monoclinic Mo4WAl (C2/m, monoclinic)
functional: PBEsol
polycrystalline longitudinal sound velocity: 6.097 km/s
transverse sound velocity v_t of the polycrystalline aggregate: 3.268 km/s
Debye temperature (elastic): 438.3 K

orthorhombic SrPb2TeSe2 (Imm2, orthorhombic)
functional: PBEsol
polycrystalline longitudinal sound velocity: 3.297 km/s
transverse sound velocity v_t of the polycrystalline aggregate: 1.778 km/s
Debye temperature (elastic): 188.6 K

tetragonal Hf2AgPdCu2 (I4/mmm, tetragonal)
functional: r²SCAN
polycrystalline longitudinal sound velocity: 4.377 km/s
transverse sound velocity v_t of the polycrystalline aggregate: 2.182 km/s
Debye temperature (elastic): 287.8 K

cubic Sc2Ni6B (Fm-3m, cubic)
functional: PET-OMat-S (machine-learned potential)
remark: doubtful: the cell is unstable against strain in DFT
polycrystalline longitudinal sound velocity: 5.581 km/s
transverse sound velocity v_t of the polycrystalline aggregate: 2.439 km/s
Debye temperature (elastic): 358.1 K

TiTa5NiPt (Pmm2)
functional: PBEsol
polycrystalline longitudinal sound velocity: 4.861 km/s
transverse sound velocity v_t of the polycrystalline aggregate: 2.640 km/s
Debye temperature (elastic): 346.4 K

rhombohedral Rh4As4Te3Se (R3, rhombohedral)
functional: PBEsol
polycrystalline longitudinal sound velocity: 5.380 km/s
transverse sound velocity v_t of the polycrystalline aggregate: 3.082 km/s
Debye temperature (elastic): 382.6 K

cubic Sr6TiO8 (Fm-3m, cubic)
functional: SevenNet-l3i5+D3(BJ) (machine-learned potential)
polycrystalline longitudinal sound velocity: 6.065 km/s
transverse sound velocity v_t of the polycrystalline aggregate: 3.527 km/s
Debye temperature (elastic): 454.4 K

monoclinic Sn5Si3C4Ge4 (Cm, monoclinic)
functional: PET-MAD-S 1.6 (machine-learned potential)
polycrystalline longitudinal sound velocity: 5.436 km/s
transverse sound velocity v_t of the polycrystalline aggregate: 3.094 km/s
Debye temperature (elastic): 383.8 K

tetragonal Au2CuAg5 (I4/mmm, tetragonal)
functional: PBEsol
polycrystalline longitudinal sound velocity: 3.857 km/s
transverse sound velocity v_t of the polycrystalline aggregate: 1.772 km/s
Debye temperature (elastic): 235.3 K

orthorhombic B4AlSb2PAs2 (Imm2, orthorhombic)
functional: PET-MAD-S 1.6 (machine-learned potential)
polycrystalline longitudinal sound velocity: 6.577 km/s
transverse sound velocity v_t of the polycrystalline aggregate: 4.038 km/s
Debye temperature (elastic): 519.4 K

zinc-blende MnTe
functional: MACE-MPA-0 (machine-learned potential)
polycrystalline longitudinal sound velocity: 3.403 km/s
transverse sound velocity v_t of the polycrystalline aggregate: 1.600 km/s
Debye temperature (elastic): 167.0 K
lab value: MnTe (hexagonal, P63/mmc): longitudinal speed of sound = 3.32 km/s (306 K, in 40 kOe magnetic field), transverse speed of sound = 1.83 km/s (81 K, in 40 kOe magnetic field), Debye temperature = 160 K

orthorhombic Ca2PdPtAu2Al4 (Amm2, orthorhombic)
functional: r²SCAN
polycrystalline longitudinal sound velocity: 4.061 km/s
transverse sound velocity v_t of the polycrystalline aggregate: 1.800 km/s
Debye temperature (elastic): 224.4 K

cubic Ra2YMoO6 (Fm-3m, cubic)
functional: PET-MAD-S 1.6 (machine-learned potential)
polycrystalline longitudinal sound velocity: 5.062 km/s
transverse sound velocity v_t of the polycrystalline aggregate: 2.828 km/s
Debye temperature (elastic): 377.1 K

monoclinic CaMg3C6 (Pm, monoclinic)
functional: PBEsol
polycrystalline longitudinal sound velocity: 7.361 km/s
transverse sound velocity v_t of the polycrystalline aggregate: 3.600 km/s
Debye temperature (elastic): 505.6 K

orthorhombic Fe3Al (Immm, orthorhombic)
functional: r²SCAN
remark: doubtful: it relaxed to a cell whose proportions differ from the given one's by over 8%
polycrystalline longitudinal sound velocity: 5.770 km/s
transverse sound velocity v_t of the polycrystalline aggregate: 2.623 km/s
Debye temperature (elastic): 383.2 K

cubic MnRuCoSi (F-43m, cubic)
functional: MACE-MPA-0 (machine-learned potential)
polycrystalline longitudinal sound velocity: 6.492 km/s
transverse sound velocity v_t of the polycrystalline aggregate: 3.538 km/s
Debye temperature (elastic): 510.3 K